formula  space group  method  calculated E_g^dir (G0W0+SOC) [eV]  calculated E_g,dir − E_g (G0W0+SOC) [eV]
Cs2Pb2Se3  I213, no. 199  G₀W₀@r2SCAN (with r2SCAN's spin-orbit coupling added)  1.67  0.00
indium(III) phosphide  -  G₀W₀@r2SCAN (with r2SCAN's spin-orbit coupling added)  1.60  0.00
Sr3Ga2O6  I4/mmm, no. 139  G₀W₀@r2SCAN (with r2SCAN's spin-orbit coupling added)  4.13  0.71
olivine-type lithium zinc iodide  -  G₀W₀@r2SCAN (with r2SCAN's spin-orbit coupling added)  4.97  0.00